## tetragonal TaTiSi2As2 [P4mm, no. 99]
r2SCAN results
electronic DOS in a window of about ±0.2 eV centered on the Fermi energy: 0.261 states/eV per atom
direction-averaged Drude plasma frequency: 3.642 eV
basal-plane Drude plasma energy ħω_p: 4.202 eV
intraband plasma frequency ω_p (E ∥ c): 2.114 eV
ρ_0λ averaged over transport directions: 20.66 10⁻¹⁶ Ω m²
resistivity–mean free path product in the basal plane: 15.69 10⁻¹⁶ Ω m²

## orthorhombic Al2S2Se [Imm2, no. 44], on the lattice of Ga2S2Se
r2SCAN+D3(BJ) results
computed band gap E_g: 1.66 eV